| formula | space group | method | DOS at EF [states/eV per atom] | average electron speed at the Fermi level [10⁵ m/s] |
|---|---|---|---|---|
| MnCo2 | P-3m1 | PBEsol | 1.558 | 2.901 |